Simulation summary

binary-encounter-Bethe (BEB) theory on G0W0 levels//ωB97X-D3(BJ) predicts that gaseous Ga(vinyl)3 (name: trivinylgallium) (remark: this method missed its lab check) has a total electron-impact ionization cross section at the peak of 18.9 Å².
binary-encounter-Bethe (BEB) theory on Hartree-Fock orbitals with an ωB97M-V threshold predicts that gaseous MgH(OiPr) (name: hydrido(isopropoxo)magnesium) (remark: this method missed its lab check) has a total electron-impact ionization cross section at the peak of 12.9 Å².
binary-encounter-Bethe (BEB) theory on Hartree-Fock orbitals with an ωB97M-V threshold predicts that gaseous HSO2 (name: hydridodioxosulfur) (remark: this method missed its lab check) has a total electron-impact ionization cross section at the peak of 5.47 Å².
binary-encounter-Bethe (BEB) theory on G0W0 levels//ωB97X-D3(BJ) gives gaseous SiCpMe (name: (cyclopentadienyl)(methyl)silicon) (remark: this method missed its lab check) a total electron-impact ionization cross section at the peak of 19.6 Å².
binary-encounter-Bethe (BEB) theory on G0W0 levels//ωB97X-D3(BJ) gives gaseous Hf(CF3)Cl3 (name: trichloro(trifluoromethyl)hafnium) (remark: not checked against measurements) a total electron-impact ionization cross section at the peak of 18.2 Å² and an E(σ_max) for electron-impact ionization of 83 eV.
binary-encounter-Bethe (BEB) theory on G0W0 levels//ωB97X-D3(BJ) predicts that gaseous TeO2F2 (name: difluorodioxotellurium) (remark: this method missed its lab check) has a total electron-impact ionization cross section at the peak of 8.66 Å².
binary-encounter-Bethe (BEB) theory on G0W0 levels//ωB97X-D3(BJ) gives gaseous Fe(CO)3(py) (name: tricarbonyl(pyridine)iron) (remark: not checked against measurements) a total electron-impact ionization cross section at the peak of 27.0 Å² and an E(σ_max) for electron-impact ionization of 86 eV.
binary-encounter-Bethe (BEB) theory on G0W0 levels//ωB97X-D3(BJ) gives gaseous HfI(NMe2)2 (name: bis(dimethylamido)iodohafnium) (remark: not checked against measurements) a total electron-impact ionization cross section at the peak of 28.3 Å² and an E(σ_max) for electron-impact ionization of 66 eV.
binary-encounter-Bethe (BEB) theory on G0W0 levels//ωB97X-D3(BJ) predicts that gaseous FeS2 (name: iron disulfide) (remark: not checked against measurements; a ground state's spin is unsure; spin-contaminated) has a total electron-impact ionization cross section at the peak of 11.3 Å² and an E(σ_max) for electron-impact ionization of 66 eV.
binary-encounter-Bethe (BEB) theory on G0W0 levels//ωB97X-D3(BJ) predicts that gaseous SbH2(iPr) (name: dihydrido(isopropyl)antimony) (remark: this method missed its lab check) has a total electron-impact ionization cross section at the peak of 14.8 Å².
binary-encounter-Bethe (BEB) theory on Hartree-Fock orbitals with an ωB97M-V threshold predicts that gaseous InMe3(PH3) (name: trimethyl(phosphine)indium) (remark: this method missed its lab check) has a total electron-impact ionization cross section at the peak of 18.5 Å².
binary-encounter-Bethe (BEB) theory on G0W0 levels//ωB97X-D3(BJ) predicts that gaseous SH(OEt) (name: ethoxohydridosulfur) (remark: this method missed its lab check) has a total electron-impact ionization cross section at the peak of 11.5 Å².
binary-encounter-Bethe (BEB) theory on Hartree-Fock orbitals with an ωB97M-V threshold predicts that gaseous AlCl2(PH3) (name: dichloro(phosphine)aluminium) (remark: this method missed its lab check) has a total electron-impact ionization cross section at the peak of 14.1 Å².
binary-encounter-Bethe (BEB) theory on G0W0 levels//ωB97X-D3(BJ) gives gaseous TaO2Br (name: bromodioxotantalum) (remark: not checked against measurements) a total electron-impact ionization cross section at the peak of 11.7 Å² and an E(σ_max) for electron-impact ionization of 78 eV.
binary-encounter-Bethe (BEB) theory on G0W0 levels//ωB97X-D3(BJ) gives gaseous MnCl(CO)2 (name: dicarbonylchloromanganese) (remark: not checked against measurements) a total electron-impact ionization cross section at the peak of 13.3 Å² and an E(σ_max) for electron-impact ionization of 86 eV.
binary-encounter-Bethe (BEB) theory on G0W0 levels//ωB97X-D3(BJ) predicts that gaseous Nb(NtBu)(NEt2) (name: (tert-butylimido)(diethylamido)niobium) (remark: not checked against measurements; a ground state's spin is unsure) has a total electron-impact ionization cross section at the peak of 36.1 Å² and an E(σ_max) for electron-impact ionization of 70 eV.
binary-encounter-Bethe (BEB) theory on G0W0 levels//ωB97X-D3(BJ) gives gaseous SiH3Et (name: ethylsilane) (remark: this method missed its lab check) a total electron-impact ionization cross section at the peak of 10.6 Å².
binary-encounter-Bethe (BEB) theory on Hartree-Fock orbitals with an ωB97M-V threshold gives gaseous InMe(OMe) (name: methoxo(methyl)indium) (remark: this method missed its lab check) a total electron-impact ionization cross section at the peak of 11.6 Å².
binary-encounter-Bethe (BEB) theory on G0W0 levels//ωB97X-D3(BJ) predicts that gaseous SnFBr2 (name: dibromofluorotin) (remark: this method missed its lab check) has a total electron-impact ionization cross section at the peak of 12.9 Å².
binary-encounter-Bethe (BEB) theory on G0W0 levels//ωB97X-D3(BJ) predicts that gaseous MoCl(CO)5 (name: pentacarbonylchloromolybdenum) (remark: not checked against measurements) has a total electron-impact ionization cross section at the peak of 24.1 Å² and an E(σ_max) for electron-impact ionization of 82 eV.
binary-encounter-Bethe (BEB) theory on Hartree-Fock orbitals with an ωB97M-V threshold gives gaseous Sn(O2CH) (name: (formato)tin) (remark: this method missed its lab check) a total electron-impact ionization cross section at the peak of 8.40 Å².
binary-encounter-Bethe (BEB) theory on G0W0 levels//ωB97X-D3(BJ) gives gaseous GaMe2(vinyl) (name: dimethyl(vinyl)gallium) (remark: this method missed its lab check) a total electron-impact ionization cross section at the peak of 15.1 Å².
binary-encounter-Bethe (BEB) theory on G0W0 levels//ωB97X-D3(BJ) gives gaseous MoCp(OH)2 (name: (cyclopentadienyl)dihydroxomolybdenum) (remark: not checked against measurements; a ground state's spin is unsure) a total electron-impact ionization cross section at the peak of 22.8 Å² and an E(σ_max) for electron-impact ionization of 74 eV.
binary-encounter-Bethe (BEB) theory on G0W0 levels//ωB97X-D3(BJ) predicts that gaseous C6F14 (name: perfluorohexane) (remark: this method missed its lab check) has a total electron-impact ionization cross section at the peak of 24.2 Å².